RPBE ΔSCF on r2SCAN+rVV10 geometries gives a Co atom (in C12H10Co2O6; bonded to 4 C and Co, and to 2 Mo of the surface) of reacted dicobalt hexacarbonyl tert-butylacetylene (rearranged) on p(2×1)-O/Mo(110) (0.5 ML, threefold hollow) (at a coverage of 0.55/nm²) (remark: not checked against measurements; other products may be lower; less sure for a transition metal in a compound) a core-level Co 2p3/2 binding-energy shift (relative to Co bonded to 5 C and Co in gaseous CCTBA, after adding the adsorbate-free surface's work function) of -1.99 eV.
PBEsol ΔSCF on r2SCAN+rVV10 geometries predicts that a Co atom (bonded to 5 C and Co, and to Al of the surface) of intact adsorbed dicobalt hexacarbonyl tert-butylacetylene on clean α-Al2O3(0001) (at a coverage of 0.73/nm²) (remark: not checked against measurements; a bond of the surface opens; less sure, as electrons probably drifted into a level that the hole pulls down; less sure for a transition metal in a compound) has a core-level Co 2p3/2 binding-energy shift (relative to Co bonded to 5 C and Co in gaseous CCTBA) of -0.06 eV.
RPBE ΔSCF on r2SCAN+rVV10 geometries predicts that a Co atom (bonded to H and 6 C, and to 2 Si of the surface) of intact adsorbed CoCp2 on bare NiSi(010), in the setting Pnma, whose b is the shortest axis (coverage 0.89 per nm²) (remark: not checked against measurements; the thin slab distorts; the surface is metastable, as it has a lower form; partly dissociated, with a bond stretched by over 18%; a bond of the surface opens; less sure for a transition metal in a compound) has a core-level Co 2p3/2 binding-energy shift (relative to Co bonded to 7 C in gaseous CoCp(CO)2, after adding the adsorbate-free surface's work function) of -3.12 eV.
r2SCAN ΔSCF on r2SCAN+rVV10 geometries gives a Co atom (bonded to 2 C, and to 4 Co of the surface) of intact adsorbed CoCp2 on clean Co(0001) surface (at a coverage of 1.19/nm²) (remark: not checked against measurements; partly dissociated, with a bond stretched by over 18%; at best metastable, as a reacted form is lower; about the mean of a spin-split line; less sure for a transition metal in a compound) a core-level Co 2p3/2 binding-energy shift (relative to Co bonded to 7 C in gaseous CoCp(CO)2, after adding the adsorbate-free surface's work function) of -3.51 eV, an initial-state part of the Co 2p3/2 shift (relative to Co bonded to 7 C in gaseous CoCp(CO)2, after adding the adsorbate-free surface's work function) of 0.34 eV and a final-state (screening) part of the Co 2p3/2 shift (relative to Co bonded to 7 C in gaseous CoCp(CO)2, after adding the adsorbate-free surface's work function) of -3.85 eV.